Computed values

compound	system	theory	remark	transition-state O–H bond length for the bond being broken [Å]	magnitude of the imaginary vibrational wavenumber at the saddle point, slab kept rigid [cm-1]	net atomic Bader charges summed over the adsorbate in the transition state [e]	zero-point energy contribution to the forward activation barrier [eV]
dissociation of adsorbed H2O into adsorbed OH and H on O-precovered Ru(10-15) (13.3 O atoms per nm²)	lateral cell area: 1.35 nm²	rev-vdW-DF2	the barrier may be too high, as the path starts above the reactants' lowest state; the layer rearranges into a higher form than its reference, and a lower one may exist; the search may have missed a lower arrangement of the layer	1.63	911	-0.34	-0.23